DFT results

When Hg2PbSSe2 [Cmc21] is calculated with HSE12s, the calculated direct gap Eg,dir is 2.131 eV and the hole effective mass mh* harmonically averaged over directions is 0.776 m₀.
We ran MN12-SX on Pb6S2SeTe3 [C2/m] and found that its calculated direct gap Eg,dir is 1.339 eV and its median of the optical transition energies is 3.078 eV.
We ran MS2 on Ga2Al2P3Sb [R3m] and found that its calculated direct gap Eg,dir is 0.512 eV.
We ran HSEsol on TlSiP [R3m] and found that its calculated direct gap Eg,dir is 0.497 eV and its hole effective mass mh* harmonically averaged over directions is 0.115 m₀.
We ran SOGGA on MgSiO3 [Pbca] and found that its calculated direct gap Eg,dir is 4.668 eV. In experiments on it, the band gap is 8.8 eV (enstatite, 300 K, normal-incidence specular reflectance).
When B1 ZnO is calculated with sX-LDA, the calculated direct gap Eg,dir is 3.801 eV. Experiment gives ZnO (P63mc) a band gap of 3.4 eV (0 K).
We ran rVV10 on C2H5Cl [P21/c] and found that its calculated direct gap Eg,dir is 5.379 eV.
When BiGaPd2Hf2 [P-4m2] is calculated with HSE06, the calculated direct gap Eg,dir is 0.434 eV.
We ran PBEsol on CsCdCO3F [P-6m2] and found that its calculated direct gap Eg,dir is 1.402 eV.
We ran r²SCAN on stannite-type InMn2CuSe4 (-0.5% uniaxial strain along [110]) and found that its calculated direct gap Eg,dir is 1.201 eV.
We ran HSE06 on PbSnSr8O12 [R-3] (+1% uniaxial strain along [11-20]) and found that its calculated direct gap Eg,dir is 3.898 eV and its median of the optical transition energies is 9.911 eV.
When Ag2NiGeSe4 [Pmn21] is calculated with HSE06 (remark: doubtful: it relaxed to a cell whose proportions differ from the given one's by over 8%), the calculated direct gap Eg,dir is 0.764 eV.
We ran HSE06 on SrHOI [P63mc] and found that its calculated direct gap Eg,dir is 4.593 eV and its hole effective mass mh* harmonically averaged over directions is 0.847 m₀.
We ran LDA on CH3Br [P21/c] and found that its calculated direct gap Eg,dir is 4.080 eV.
We ran r²SCAN on FePb2H6 [Fm-3m] and found that its calculated direct gap Eg,dir is 1.278 eV.
When Zn3Hg2MgSe6 [Pmm2] (at 2 GPa) is calculated with GW (G0W0 from HSE06), the calculated direct gap Eg,dir is 1.724 eV.